{"compound": "hydroxylated α-Al2O3(0001), with 15.3 bridging OH per nm²", "system": "reaction O-H* + Ru(EtCp)2 → O-Ru(EtCp)* + EtCpH (first ligand exchange), 1.37 nm² cell", "method": "rev-vdW-DF2//r2SCAN+rVV10", "remark": "r2SCAN+rVV10 missed its lab check on barriers", "activation barrier (from the adsorbed state) [eV]": 3.50, "transition-state energy (relative to the separated reactants) [eV]": 2.61, "reverse barrier (from the adsorbed products) [eV]": 0.51}
{"compound": "Si(110):H with one Si–H bond per top-layer atom", "system": "reaction PH3 → PH2* + H* (opening one of the surface's Si-Si bonds), 1.25 nm² periodic slab model", "method": "ωB97M-V//r2SCAN+rVV10", "remark": "r2SCAN+rVV10 missed its lab check on barriers", "activation barrier (from the adsorbed state) [eV]": 2.10, "transition-state energy (relative to the separated reactants) [eV]": 1.92}
{"compound": "amorphous phosphosilicate with a 1:8 phosphorus-to-silicon atom ratio (represented by Si₃₂P₄O₇₄)", "system": "reaction P-O + NH3 → P-NH2 + H-O of one molecule with one P-O bond, at the bond with the most stable TS found", "method": "rev-vdW-DF2 on r2SCAN+rVV10 geometries", "remark": "barely checked against measurements; the glass is a bond-switching model; probably about 0.2 eV too low, to judge by coupled cluster on molecules; a higher saddle may lie on the way", "activation barrier (from the molecule's lowest state beside the bond) [eV]": 1.17}
{"compound": "BPSG (Si₂₈B₆P₄O₇₅ model, Si:B:P = 14:3:2)", "system": "reaction B-O + HF → B-F + H-O of one molecule with one B-O bond, at the bond with the most stable TS found", "method": "rev-vdW-DF2 on r2SCAN+rVV10 geometries", "remark": "barely checked against measurements; the glass is a bond-switching model; probably about 0.2 eV too low, to judge by coupled cluster on molecules; the molecule may have easier ways to react; the attacked bond doesn't fully break", "activation barrier (from the molecule's lowest state beside the bond) [eV]": 0.95}
{"compound": "amorphous SiO2 with 4.1 OH per nm², carrying the product of O-H* + Ru(C6H6)(chd) → O-Ru(C6H6)(chd·H)*", "system": "reaction Ru(C6H6)(chd·H)* + H2 → RuH(C6H6)* + chd·H2, 1.45 nm² periodic slab model", "method": "r2SCAN+rVV10", "remark": "not checked against measurements; a lower path may exist; one patch of a glass that a learned potential made; the precursor's own reaction is doubtful; the reference surface relaxed to a lower form; the slab has a lower form", "activation barrier (from the adsorbed state) [eV]": 1.20, "transition-state energy (relative to the separated reactants) [eV]": 1.11}
{"compound": "β-Si3N4(0001) with 6.0 OH and 6.0 NH per nm², carrying the product of O-H* + MoO2(acac)2 → O-MoO2(acac)* + Hacac", "system": "reaction MoO2(acac)* + H2 → MoHO2* + Hacac, 1.50 nm² periodic slab model", "method": "HSE06-D3(BJ)//r2SCAN+rVV10", "remark": "not checked against measurements; the slab has a lower form", "activation barrier (from the adsorbed state) [eV]": 1.21, "transition-state energy (relative to the separated reactants) [eV]": 1.15, "reaction energy (from the separated reactants to the adsorbed products) [eV]": 0.73, "reaction energy (from the separated reactants to the separated products) [eV]": 1.60, "desorption energy of the gaseous product [eV]": 0.86}
{"compound": "unpassivated clean AlN(112̄0) surface", "system": "reaction In(CH3)3(g) → In(CH3)2* + CH3* (dissociative adsorption; In(CH3)2 goes to the N atom and CH3 to the Al atom) at two bonded surface atoms (bare Al and bare N), 1.07 nm² simulation cell", "method": "r2SCAN+rVV10", "remark": "this method missed its lab check on barriers; a lower path may exist; the saddle covers only part of the step", "activation barrier (from the adsorbed state) [eV]": 0.35, "transition-state energy (relative to the separated reactants) [eV]": -1.97}
{"compound": "hydrogen-passivated Si₀.₅Ge₀.₅(100)-2×1 surface with a single H bonded to every dimer atom", "system": "etch step (*Ge)2Si(OH)2 + H2O(g) → (*Ge)Si(OH)3 + *GeH (H2O breaking the Si-Ge back bond; once the site has reacted with 1 H2O), at the silicon atom that originally has 1.64 and 1.65 Å Si-O bonds and 2.38 and 2.39 Å Si-Ge bonds, losing the 2.38 Å bond, 1.22 nm² per cell", "method": "RPBE//r2SCAN+rVV10", "remark": "r2SCAN+rVV10 missed its lab check on barriers; one random arrangement of the alloy", "activation barrier (from the adsorbed state) [eV]": 1.28, "transition-state energy (relative to the separated reactants) [eV]": 1.06, "reverse barrier [eV]": 1.29}
{"compound": "otherwise H-covered 4H-SiC(0001) with bilayer steps", "system": "reaction SiH2Cl2(g) → SiHCl2* + H* (dissociative adsorption) at two neighbouring atoms of a step's edge (bare C and bare C), 2.62 nm² cell", "method": "HSE06-D3(BJ)//r2SCAN+rVV10", "remark": "r2SCAN+rVV10 missed its lab check on barriers; a spin crossing wasn't calculated", "activation barrier (from the adsorbed state) [eV]": 0.18, "transition-state energy (relative to the separated reactants) [eV]": -0.27, "reverse barrier [eV]": 3.83, "overall barrier (largest rise from any state to a later one) [eV]": 0.18}
{"compound": "hydroxylated m-HfO₂(1̄11) (2.3 terminal OH nm⁻², 2.3 bridging OH nm⁻²)", "system": "reaction O-H* + O-Hf(NEtMe)3* → (O)2Hf(NEtMe)2* + HNEtMe (later ligand exchange; following O-H* + Hf(NEtMe)4 → O-Hf(NEtMe)3* + HNEtMe; the grafted Hf is bonded to two O of the surface), 1.31 nm² simulation cell", "method": "rev-vdW-DF2//r2SCAN+rVV10", "remark": "r2SCAN+rVV10 missed its lab check on barriers; a higher saddle may lie on the way", "activation barrier [eV]": 1.03, "reverse barrier (from the adsorbed products) [eV]": 0.47, "overall barrier (largest rise from any state to a later one, desorption included) [eV]": 1.32}
{"compound": "unpassivated clean InAs(110) surface", "system": "reaction Zn (adatom) + In (top layer) → Zn (top layer) + In (adatom) (an adatom's exchange into the top layer), 1.57 nm² simulation cell", "method": "HSE06-D3(BJ)//r2SCAN+rVV10", "remark": "not checked against measurements", "activation barrier [eV]": 1.02, "reverse barrier [eV]": 1.32}
{"compound": "otherwise H-covered Ge(001)-2×1", "system": "reaction SiHCl3(g) → SiHCl2* + Cl* (dissociative adsorption) at the two atoms of one dimer (bare Ge and bare Ge), 2.56 nm² cell", "method": "r2SCAN+rVV10", "remark": "this method missed its lab check on barriers", "activation barrier (from the adsorbed state) [eV]": 0.35, "transition-state energy (relative to the separated reactants) [eV]": -0.03, "reverse barrier [eV]": 1.62, "overall barrier (largest rise from any state to a later one) [eV]": 0.35}